Calculations on PdSn₄ (Ccce) (-1% uniaxial strain along [001]) with DFT-r2SCAN yield a largest Sn–ligand distance in the first coordination shell of 2.805 Å and an average lateral strain of 0.322 %.
Calculations on Sn₃Ge₃N₈ (C2) (-0.5% uniaxial strain along [100]) with DFT-r2SCAN yield a largest Sn–ligand distance in the first coordination shell of 2.074 Å and an average lateral strain of 0.124 %.
Calculations on Si3Ge2Sn (Imm2) (-1% biaxial strain in the (001) plane) with DFT-PBE yield a largest Sn–ligand distance in the first coordination shell of 2.608 Å and an out-of-plane strain normal to (001) of 0.758 %.
Calculations on AgCuAu2Sn2 (Immm) (-1.5% uniaxial strain along [001]) with DFT-PBE yield a largest Sn–ligand distance in the first coordination shell of 3.058 Å.